| formula | case | theory | remark | result |
|---|---|---|---|---|
| non-crystalline In-Ga oxide of metal composition In:Ga = 1:1 | In atom (bonded to 5 O; to 6 O without the defect; 2.68 Å from the defect) at an O vacancy (charge +2; the missing O was bonded to 4 In; nearest metals In at 2.1 Å, In at 2.2 Å, In at 2.5 Å, In at 2.7 Å and Ga at 3.7 Å) | DFT-r2SCAN | such values missed their lab check, which had only other elements; a learned potential made the glass | ¹¹⁵In nuclear quadrupole coupling constant (C_Q) -163 MHz; ηQ 0.23 |
| amorphous In-Zn oxide (In:Zn = 1:1) | In atom (bonded to 5 O; to 6 O without the defect; 2.48 Å from the defect) at an O vacancy holding two H (charge +2; as one H on metal and a hydroxyl; the missing O was bonded to 2 In and 1 Zn; nearest metals Zn at 1.9 Å, In at 2.0 Å, In at 2.3 Å, In at 3.2 Å and In at 3.4 Å) | HSE06 on r2SCAN geometries | such values missed their lab check, which had only other elements; a learned potential made the glass | ¹¹⁵In nuclear quadrupole coupling constant (C_Q) 273 MHz |
| low-density amorphous InGaZnO₄ (5.53 g/cm³) | In atom (bonded to 4 O; 2.66 Å from the defect) at interstitial H (charge +1; as a hydroxyl; nearest metals Ga at 2.4 Å, In at 2.7 Å, Ga at 2.8 Å, Zn at 2.9 Å and In at 3.5 Å) | LAK on r2SCAN geometries | such values missed their lab check, which had only other elements; a learned potential made the glass | ¹¹⁵In nuclear quadrupole coupling constant (C_Q) 237 MHz |
| a-In–Ga–Zn–O with cation ratio In:Ga:Zn = 4:2:3 | In atom (bonded to 5 O; to 6 O without the defect; 2.49 Å from the defect) at an O vacancy (charge 0; the missing O was bonded to 2 In, 1 Ga and 1 Zn; nearest metals In at 1.7 Å, Zn at 1.9 Å, In at 2.5 Å, Ga at 2.6 Å and Zn at 3.5 Å) | HSE06 on r2SCAN geometries | such values missed their lab check, which had only other elements; a learned potential made the glass; it may ionize in a larger cell | ¹¹⁵In nuclear quadrupole coupling constant (C_Q) -224 MHz |
| amorphous In-Zn oxide (In:Zn = 2:1) | In atom (bonded to 5 O; 3.51 Å from the defect) at an O vacancy (charge +2; the missing O was bonded to 3 In; nearest metals In at 2.1 Å, In at 2.6 Å, In at 3.4 Å, In at 3.5 Å and In at 3.5 Å) | DFT-r2SCAN | such values missed their lab check, which had only other elements; a learned potential made the glass | ¹¹⁵In nuclear quadrupole coupling constant (C_Q) 182 MHz; ηQ 0.78 |
| a-In–Ga–Zn–O with cation ratio In:Ga:Zn = 1:3:2 | In atom (bonded to 6 O at 2.11 to 2.28 Å), quenched structure 5, no defects | LAK on r2SCAN geometries | such values missed their lab check, which had only other elements; a learned potential made the glass | ¹¹⁵In nuclear quadrupole coupling constant (C_Q) 115 MHz |
| non-crystalline In-Ga oxide of metal composition In:Ga = 3:1 | In atom (bonded to 6 O; 2.65 Å from the defect) at interstitial H (charge -1; as a hydroxyl; nearest metals In at 2.6 Å, Ga at 2.8 Å, Ga at 2.8 Å, In at 2.9 Å and Ga at 3.0 Å) | DFT-r2SCAN | such values missed their lab check, which had only other elements; a learned potential made the glass; it may ionize in a larger cell; metals trap two of the electrons, and in HSE06 such forms are almost never as stable as charge +1; the sign means little, as η is near 1 | ¹¹⁵In nuclear quadrupole coupling constant (C_Q) -101 MHz; ηQ 0.96 |
| a-In–Ga–Zn–O with cation ratio In:Ga:Zn = 2:1:2 | In atom (neighbours O at 2.16, 2.16, 2.16, 2.18, 2.27 and 2.38 Å; nearest metal Ga at 2.97 Å; 2.6 Å from the defect) at interstitial H (charge +1; as a hydroxyl; nearest metals In at 2.6 Å, In at 2.7 Å, Zn at 2.7 Å, Zn at 2.8 Å and Zn at 3.0 Å) | LAK on r2SCAN geometries | such values missed their lab check, which had only other elements; a learned potential made the glass | ¹¹⁵In nuclear quadrupole coupling constant (C_Q) -133 MHz; ηQ 0.74 |
| a-In–Ga–Zn–O with cation ratio In:Ga:Zn = 10:1:1 | In atom (bonded to 5 O at 2.03 to 2.20 Å), quenched structure 4, no defects | HSE06 on r2SCAN geometries | such values missed their lab check, which had only other elements; a learned potential made the glass | ¹¹⁵In nuclear quadrupole coupling constant (C_Q) -202 MHz |
| a-In–Ga–Zn–O with cation ratio In:Ga:Zn = 1:2:1 | In atom (bonded to 5 O; 3.49 Å from the defect) at an O vacancy holding one H (charge -1; as H on metal; the missing O was bonded to 1 In, 2 Ga and 1 Zn; nearest metals Zn at 1.8 Å, In at 2.2 Å, Ga at 2.4 Å, Ga at 3.1 Å and Zn at 3.4 Å) | LAK on r2SCAN geometries | such values missed their lab check, which had only other elements; a learned potential made the glass; it may ionize in a larger cell; metals trap two of the electrons, and in HSE06 such forms are almost never as stable as charge +1 | ¹¹⁵In nuclear quadrupole coupling constant (C_Q) -270 MHz |
| a-In–Ga–Zn–O with cation ratio In:Ga:Zn = 2:3:1 | In atom (bonded to 5 O; 3.29 Å from the defect) at an O vacancy (charge +2; the missing O was bonded to 1 In, 1 Ga and 1 Zn; nearest metals In at 2.8 Å, Zn at 2.9 Å, Ga at 3.1 Å, In at 3.3 Å and Ga at 3.5 Å) | LAK on r2SCAN geometries | such values missed their lab check, which had only other elements; a learned potential made the glass; includes a lasting rearrangement of the glass; the sign means little, as η is near 1 | ¹¹⁵In nuclear quadrupole coupling constant (C_Q) -159 MHz |
| amorphous In-Ga oxide (In:Ga = 2:1) | In atom (bonded to 6 O; 3.63 Å from the defect) at an O vacancy holding one H (charge -1; as H on metal; the missing O was bonded to 3 In and 1 Ga; nearest metals In at 1.7 Å, Ga at 2.2 Å, In at 2.2 Å, Ga at 2.5 Å and Ga at 3.5 Å) | HSE06 on r2SCAN geometries | such values missed their lab check, which had only other elements; a learned potential made the glass; metals trap two of the electrons, and in HSE06 such forms are almost never as stable as charge +1; the sign means little, as η is near 1 | ¹¹⁵In nuclear quadrupole coupling constant (C_Q) 81 MHz |
| a-In–Ga–Zn–O with cation ratio In:Ga:Zn = 4:1:1 | In atom (neighbours O at 2.11, 2.13, 2.15, 2.22 and 2.27 Å; H at 1.82 Å; nearest metal Zn at 3.17 Å; 1.82 Å from the defect) at interstitial H (charge -1; as H on metal; nearest metals In at 1.8 Å, In at 2.1 Å, Zn at 2.2 Å, Zn at 2.8 Å and Ga at 3.0 Å) | HSE06 on r2SCAN geometries | such values missed their lab check, which had only other elements; a learned potential made the glass; the structure isn't a minimum in HSE06; usually not the lowest form at this charge | ¹¹⁵In nuclear quadrupole coupling constant (C_Q) 226 MHz; ηQ 0.44 |
| amorphous In-Ga-Zn oxide (In:Ga:Zn = 5:1:6) | In atom (bonded to 6 O; to 5 O without the defect; 3.48 Å from the defect) at interstitial H (charge +1; as a hydroxyl; nearest metals Zn at 2.5 Å, In at 2.6 Å, In at 2.7 Å, In at 3.1 Å and Ga at 3.2 Å) | DFT-r2SCAN | such values missed their lab check, which had only other elements; a learned potential made the glass | ¹¹⁵In nuclear quadrupole coupling constant (C_Q) -306 MHz; ηQ 0.48 |
| a-In–Ga–Zn–O with cation ratio In:Ga:Zn = 2:1:1 | In atom (bonded to 6 O at 2.07 to 2.41 Å), quenched structure 5, no defects | r2SCAN with semicore states | such values missed their lab check, which had only other elements; a learned potential made the glass | ¹¹⁵In nuclear quadrupole coupling constant (C_Q) 302 MHz |
| a-In–Ga–Zn–O with cation ratio In:Ga:Zn = 3:1:2 | In atom (bonded to 6 O at 2.06 to 2.57 Å), quenched structure 7, no defects | HSE06 on r2SCAN geometries | such values missed their lab check, which had only other elements; a learned potential made the glass | ¹¹⁵In nuclear quadrupole coupling constant (C_Q) -366 MHz |
| a-In–Ga–Zn–O with cation ratio In:Ga:Zn = 2:2:1 | In atom (bonded to 5 O at 2.00 to 2.29 Å), quenched structure 7, no defects | r2SCAN with semicore states | such values missed their lab check, which had only other elements; a learned potential made the glass | ¹¹⁵In nuclear quadrupole coupling constant (C_Q) -422 MHz |
| non-crystalline In-Zn oxide of metal composition In:Zn = 5:1 | In atom (bonded to 5 O and 1 H; to 6 O without the defect; 2.28 Å from the defect) at an O vacancy holding two H (charge +2; as one H on metal and a hydroxyl; the missing O was bonded to 3 In; nearest metals In at 2.1 Å, In at 2.1 Å, In at 2.3 Å, In at 3.4 Å and In at 3.6 Å) | HSE06 on r2SCAN geometries | such values missed their lab check, which had only other elements; a learned potential made the glass; includes a lasting rearrangement of the glass; the sign means little, as η is near 1 | ¹¹⁵In nuclear quadrupole coupling constant (C_Q) 164 MHz |
| amorphous form of In₂O₃ | In atom (bonded to 5 O at 2.08 to 2.31 Å), quenched structure 3, no defects | r2SCAN with semicore states | such values missed their lab check, which had only other elements; a learned potential made the glass | ¹¹⁵In nuclear quadrupole coupling constant (C_Q) -243 MHz |
| non-crystalline In-Zn oxide of metal composition In:Zn = 1:3 | In atom (bonded to 5 O and 1 H; to 5 O without the defect; 1.89 Å from the defect) at an O vacancy holding one H (charge -1; as H on metal; the missing O was bonded to 2 In and 2 Zn; nearest metals Zn at 1.8 Å, In at 2.0 Å, In at 2.3 Å, Zn at 2.4 Å and Zn at 3.3 Å) | DFT-r2SCAN | such values missed their lab check, which had only other elements; a learned potential made the glass; it may ionize in a larger cell; metals trap two of the electrons, and in HSE06 such forms are almost never as stable as charge +1 | ¹¹⁵In nuclear quadrupole coupling constant (C_Q) 153 MHz; ηQ 0.68 |
| amorphous In-Ga-Zn oxide (In:Ga:Zn = 3:1:1) | In atom (bonded to 5 O; 2.71 Å from the defect) at interstitial H (charge -1; as a hydroxyl; nearest metals In at 2.7 Å, In at 2.7 Å, In at 2.9 Å, In at 3.0 Å and Ga at 3.0 Å) | HSE06 on r2SCAN geometries | such values missed their lab check, which had only other elements; a learned potential made the glass; metals trap two of the electrons, and in HSE06 such forms are almost never as stable as charge +1 | ¹¹⁵In nuclear quadrupole coupling constant (C_Q) 281 MHz |
| a-In–Ga–Zn–O with cation ratio In:Ga:Zn = 1:1:2 | In atom (bonded to 6 O; 3.31 Å from the defect) at interstitial H (charge +1; as a hydroxyl; nearest metals Zn at 2.5 Å, Zn at 2.6 Å, Zn at 2.6 Å, Zn at 2.9 Å and Zn at 3.0 Å) | DFT-r2SCAN | such values missed their lab check, which had only other elements; a learned potential made the glass; includes a lasting rearrangement of the glass | ¹¹⁵In nuclear quadrupole coupling constant (C_Q) -242 MHz; ηQ 0.86 |
| a-In–Ga–Zn–O with cation ratio In:Ga:Zn = 5:1:3 | In atom (bonded to 5 O at 2.07 to 2.17 Å) (the lower in coupling of 2 such), quenched structure 4, no defects | r2SCAN with semicore states | such values missed their lab check, which had only other elements; a learned potential made the glass; the sign means little, as η is near 1 | ¹¹⁵In nuclear quadrupole coupling constant (C_Q) 216 MHz |